Calculated properties

- pair of neutral Ar and K atoms in vacuum, lowest electronic state found: scalar-relativistic r2SCAN excitation energy from the lowest to the next electron configuration found at 0.15 Å 0.60 eV, excitation energy from the lowest to the next electron configuration found at 0.25 Å 0.62 eV, excitation energy from the lowest to the next electron configuration found at 0.3 Å 0.79 eV, excitation energy from the lowest to the next electron configuration found at 0.35 Å 0.58 eV, excitation energy from the lowest to the next electron configuration found at 0.4 Å 0.32 eV, excitation energy from the lowest to the next electron configuration found at 0.5 Å 0.53 eV
- pair of neutral Ca and Lu atoms in vacuum, lowest electronic state found: scalar-relativistic r2SCAN excitation energy from the lowest to the next electron configuration found at 2.6 Å 0.74 eV, excitation energy from the lowest to the next electron configuration found at 2.8 Å 0.55 eV